{"formula": "orthorhombic Sb2Se3", "sg": "Pnma", "case": "+1.5% [010] uniaxial strain", "xc": "LDA", "remark": "doubtful", "electron effective mass m* [mₑ]": 0.15, "measured": "unstrained Sb2Se3 (Pnma): electron mass = 2.2 m_e"}
{"formula": "cubic LaAlO3", "sg": "Pm-3m", "case": "+0.5% biaxial strain in the (001) plane", "xc": "LAK", "electron effective mass m* [mₑ]": 0.55}
{"formula": "tetragonal ScGaP2O8", "sg": "P-4", "case": "+2% biaxial strain in (001), no Poisson relaxation", "xc": "r²SCAN", "electron effective mass m* [mₑ]": 0.68}
{"formula": "BaPbO3", "sg": "Imma", "case": "+1% uniaxial strain along [100]", "xc": "r²SCAN", "electron effective mass m* [mₑ]": 0.56}
{"formula": "rhombohedral MnTi2PbO6", "sg": "R3", "xc": "LDA", "remark": "doubtful", "electron effective mass m* [mₑ]": 2.46}
{"formula": "monoclinic Cd3STe2", "sg": "Cm", "case": "biaxial ε∥ = -2.4%, (001) plane", "xc": "r²SCAN", "electron effective mass m* [mₑ]": 0.10}
{"formula": "ordered GaSe0.5S0.5", "case": "two-dimensional crystal, εxx = +2%, other strain components zero, x ∥ shortest lattice vector", "xc": "PBE+D3(BJ)", "electron effective mass m* [mₑ]": 0.19}
{"formula": "monoclinic ZrSi2O6", "sg": "C2", "case": "+1% [100] uniaxial strain", "xc": "PBE", "electron effective mass m* [mₑ]": 0.67}